Simulation summary

Formula  System  Functional  Remark  ΔE relative to wurtzite [meV per formula unit]
layered hexagonal (held flat) GaN with Zn on 12.5% of the cation sites and Sn on 12.5% of the cation sites  stress-free, one quasi-random Ga36Zn6Sn6N48 cell  HSE06 on r2SCAN+rVV10 geometries  not checked against measurements  402.2
GaN in the flat-layer P6_3/mmc-type hexagonal structure (planarity imposed), with Zn on 25% and W on 8.33% of cation sites  zero pressure, one Ga32Zn12W4N48 SQS  r2SCAN meta-GGA  not checked against measurements; a structure has almost no gap, so the k-mesh may be too coarse  347.2
ZB GaN containing 33.3% calcium and 16.7% niobium (cation basis)  zero pressure, one Ga24Ca16Nb8N48 SQS  HSE06 on r2SCAN+rVV10 geometries  not checked against measurements  46.7
zinc-blende GaN doped with 18.8% Mg on the cation sublattice and compensated by 6.25% vacancies on the N sublattice  zero pressure, one Ga39Mg9N45 SQS  DFT-LDA  not checked against measurements  35.7
zinc blende ZnO with Li on 16.7% of the cation sites and Al on 16.7% of the cation sites  stress-free, one quasi-random Zn32Li8Al8O48 cell  r2SCAN+rVV10  not checked against measurements  -4.7
GaN in the flat-layer P6_3/mmc-type hexagonal structure (planarity imposed), with Sr on 12.5% and Hf on 12.5% of cation sites  zero pressure, one Ga36Sr6Hf6N48 SQS  DFT (PBEsol)  not checked against measurements  302.6
rock salt AlN with Mg on 25% of the cation sites and Zr on 25% of the cation sites  stress-free, one quasi-random Al24Mg12Zr12N48 cell  r2SCAN meta-GGA  the same calculation in r2SCAN+rVV10 missed its lab check  162.7
layered hexagonal Zn0.67Mg0.33O with La donors on 4.17% of the cation sublattice and compensating metal-site vacancies on 2.08% of it, flat layers imposed  zero pressure, one Zn29Mg16La2O48 SQS  r2SCAN+rVV10  not checked against measurements  36.7
ZB AlN containing 8.33% lithium and 8.33% vanadium (cation basis)  zero pressure, one Al40Li4V4N48 SQS  r2SCAN meta-GGA  not checked against measurements; a structure has almost no gap, so the k-mesh may be too coarse; an electronic state is unsure  -7.5
zinc blende AlN doped with 16.7% Y on the cation sites  zero pressure, one Al40Y8N48 SQS  r2SCAN meta-GGA  not checked against measurements  137.5
rs-GaN with 25 cation% Ca and 25 cation% Sn  zero pressure, one Ga24Ca12Sn12N48 SQS  DFT (PBEsol)  the same calculation in r2SCAN+rVV10 missed its lab check  236.0
zinc blende ZnO with Na on 4.17% of the cation sites and Y on 4.17% of the cation sites  stress-free, one quasi-random Zn44Na2Y2O48 cell  HSE06 on r2SCAN+rVV10 geometries  not checked against measurements  39.2
ZB GaN containing 16.7% beryllium and 16.7% zirconium (cation basis)  zero pressure, one Ga32Be8Zr8N48 SQS  DFT-LDA  not checked against measurements; sensitive to the k-mesh or electronic state  23.1
layered hexagonal ZnO with Ga donors on 4.17% of the cation sublattice and compensating metal-site vacancies on 2.08% of it, flat layers imposed  zero pressure, one Zn45Ga2O48 SQS  r2SCAN+rVV10  not checked against measurements  92.2
rs-Al0.67Sc0.33N with 4.17 cation% Mg and 4.17 cation% Hf  zero pressure, one Al28Sc16Hf2Mg2N48 SQS  r2SCAN+rVV10  this method missed its lab check  63.7
ZnO in the flat-layer P6_3/mmc-type hexagonal structure (planarity imposed), with Li on 8.33% and Al on 8.33% of cation sites  zero pressure, one Zn40Li4Al4O48 SQS  DFT (PBEsol)  not checked against measurements  76.6